First-principles data

When tetragonal Pd-Ni-Cu-Ga compound PdNiCuGa in I-4m2 is calculated with HSE, the density of states within about 0.2 eV of the Fermi level is 0.207 states/eV per atom and the mean Fermi velocity is 11.24 10⁵ m/s.
We ran rVV10 on triclinic AsSe2S3F in P1 and found that its density is 3.429 g/cm³, its mean distance to the nearest neighbour is 2.099 Å, its lattice constant a is 4.214 Å, its lattice constant b is 4.783 Å, its lattice constant c is 8.834 Å and its mean distance from S to its nearest neighbour is 2.138 Å.
We ran PBEsol+U on LiNbO3-type ZnGeO3 and found that its theoretical band gap is 2.1 eV.
When Cu5SnSi in P4/mmm is calculated with HSE, the density of states within about 0.2 eV of the Fermi level is 0.247 states/eV per atom.